| compound | symmetry | system | method | remark | result |
|---|---|---|---|---|---|
| Cu<sub>2</sub>Sb<sub>2</sub>O<sub>2</sub>SSe | P4mm, No. 99 | - | DFT-LDA | - | calculated bandgap 0.00 eV |
| Fr<sub>4</sub>TlBr<sub>5</sub> | I4, No. 79 | - | hybrid DFT (HSE06) | - | calculated bandgap 4.81 eV |
| Ba<sub>2</sub>PI | R-3m, No. 166 | - | HSE12 | - | calculated maximum gap around the Fermi energy 2.298 eV; calculated HOMO-LUMO gap 2.298 eV |
| K3BP2 | C2/c | neutral B vacancy, 24-atom cell, from the pure elements | MACE-MPA-0 (machine-learned potential) | - | formation energy 0.79 eV |
| TiCrAl6 | P4/mmm | - | DFT (r2SCAN) | - | density of electronic states g(E) within roughly 0.4 eV on either side of the Fermi level 0.362 states/eV per atom; electron spin polarization in an energy window around E<sub>F</sub> -20.89 %; largest local magnetic moment (spin contribution) 2.690 Bohr magnetons |
| MnGa2SbO8 | Cmmm | In substituting for Ga, 1 in 4 | hybrid DFT (HSE06) | - | M<sub>tot</sub> per cell 4 Bohr magnetons; largest local magnetic moment (spin contribution) 2.910 Bohr magnetons |
| orthorhombic CuGeO<sub>3</sub> | - | substitutional sodium on the germanium site, 1/6 substitution | rVV10 | not the ground state | calculated HOMO-LUMO gap 0.000 eV |
| WReSe4 | Pmmn | sheet, 3 layers | rVV10 | - | density of electronic states g(E) within roughly 0.2 eV on either side of the Fermi level 0.430 states/eV per atom |
| MgTl<sub>2</sub>SnS<sub>4</sub> | I-42m, No. 121 | neutral missing tin atom, 32 atoms per supercell | HSE12s+SOC | doubtful: the cell's symmetry or starting geometry may have kept it from a lower structure | calculated maximum gap around the Fermi energy 1.149 eV; calculated HOMO-LUMO gap 0.000 eV |
| triclinic BiNbO<sub>4</sub> | - | substitutional molybdenum on the bismuth site (6-fold site), 1/4 substitution | DFT (PBEsol) | - | ΔE<sub>sub</sub> 0.61 eV |
| In<sub>6</sub>GaAs<sub>2</sub>Sb<sub>5</sub> | R3m, No. 160 | - | DFT (PBEsol) | - | enthalpy of formation -0.07 eV per atom |
| Ag<sub>2</sub>Cu<sub>4</sub>AsPS<sub>8</sub> | Pm, No. 6 | - | hybrid DFT (HSE06) | - | calculated bandgap 1.89 eV |
| LaYIn6 | P4/mmm | Sr substituting for La, 1 in 4 | DFT (PBEsol) | - | density of electronic states g(E) within roughly 0.4 eV on either side of the Fermi level 0.461 states/eV per atom |
| Pd5Au | C2/m | (100) surface, 4.5 Å film | DFT (r2SCAN) | - | average nearest-neighbour interatomic distance 2.767 angstrom; film thickness measured between the outermost atomic centers 2.504 angstrom; minimum distance between any two atoms 2.753 angstrom |
| Y<sub>4</sub>Ru<sub>2</sub>Ag | - | thin film exposing the (0001) face, thickness ≈ 8 Å, indices referred to the ordered cell, La substituted for the outermost Y | PBEsol+DMFT | - | highest long-lived on-site d-electron moment in the paramagnetic (PM) phase 0.063 Bohr magnetons; largest instantaneous d-shell magnetic moment 1.469 Bohr magnetons; ratio of the quasiparticle effective mass to the band mass 1.034 |
| BC8 Si | - | substitutional molybdenum impurity, 1/64 substitution | hybrid DFT (HSE06) | doubtful: a hybrid seldom loses a moment, so this one has probably kept a false state from its start | calculated HOMO-LUMO gap 0.145 eV; M<sub>tot</sub> per cell 0.000 Bohr magnetons; largest local magnetic moment (spin contribution) 1.078 Bohr magnetons |
| InBi | P6<sub>3</sub>mc, No. 186 | substitutional tellurium on the bismuth site, 1/18 substitution | DFT (r2SCAN) | - | ΔE<sub>sub</sub> -0.31 eV |
| InGeS<sub>3</sub> | C2/m, No. 12 | isolated sheet, 2-layer | HSE06+D3(BJ) | - | calculated minimum direct energy gap 1.826 eV |
| MgAl<sub>2</sub>Se<sub>4</sub> | R-3m, No. 166 | - | MACE-MPA-0+D3(BJ) (machine-learned potential) | - | volume 23.7 Å³ per atom |
| PtNiAl<sub>3</sub> | P3m1, No. 156 | (11-20) surface plane, 4.1 Å thick film | PET-OMat-S (machine-learned potential) | - | E<sub>surf</sub> 1.43 J/m² |
| Zr3AlN | Cmcm | (110) surface, 9.6 Å film | hybrid DFT (HSE06) | doubtful: it includes the strain energy of another functional's geometry | E<sub>surf</sub> 2.22 J/m² |
| Co<sub>2</sub>FeAl | Fm-3m, No. 225 | substitutional lead on the cobalt site, 1/16 substitution | rev-vdW-DF2 | doubtful | M<sub>tot</sub> per cell 39.5 Bohr magnetons |
| cubic PdSe<sub>2</sub> | - | - | vdW-DF3-opt2 | - | density of electronic states g(E) within roughly 0.4 eV on either side of the Fermi level 0.582 states/eV per atom |
| Ta<sub>2</sub>WSe<sub>4</sub>Te<sub>2</sub> | P3m1, No. 156 | substitutional iodine on the selenium site (site 2 of 4), 1/16 substitution | DFT-LDA | doubtful: it includes the strain energy of another functional's geometry | ΔE<sub>sub</sub> -0.38 eV |
| TaCu<sub>2</sub>Zn<sub>3</sub> | P4/mmm, No. 123 | (110) surface plane, 6.0 Å thick film | DFT-LDA | - | WF 4.24 eV |
| Ca<sub>5</sub>Zn<sub>4</sub>Ge | P4/mmm, No. 123 | (110) surface plane, 10.1 Å thick film | HSEsol | - | density of electronic states g(E) within roughly 0.2 eV on either side of the Fermi level 0.551 states/eV per atom |
| Cs2PdSb2 | C2/c | Ir substituting for Pd, 1 in 6 | DFT (r2SCAN) | - | cell length a 7.663 angstrom; unit cell dimension b 15.37 angstrom; unit-cell edge length c 6.760 angstrom; mean distance between the dopant and its 4 nearest neighbours 2.655 angstrom; change in average atomic volume -0.645 % |
| Al<sub>2</sub>TaNbO<sub>8</sub> | C2, No. 5 | neutral antisite tantalum on the aluminum sublattice (site 2 of 2), 24-atom supercell, elemental reference states | TPSS | doubtful: it includes the strain energy of another functional's geometry | formation energy 3.47 eV |
| BaSrPd2P2 | P-3m1 | (11-20) surface, 4.1 Å film | DFT (PBEsol) | - | calculated bandgap 0.00 eV |
| Cd<sub>7</sub>HgS<sub>7</sub>Se | R3m, No. 160 | neutral missing sulfur atom (site 3 of 7), 48-atom supercell, elemental reference states | DFT (PBEsol) | - | formation energy 2.68 eV |
| Rb<sub>2</sub>SiH<sub>5</sub>F | I4mm, No. 107 | - | DFT (r2SCAN) | - | electron band mass 0.57 mₑ |
| Nb<sub>4</sub>W<sub>5</sub>Mo | P4/mmm, No. 123 | (110) surface plane, 9.0 Å thick film | DFT (PBEsol) | - | WF 4.68 eV |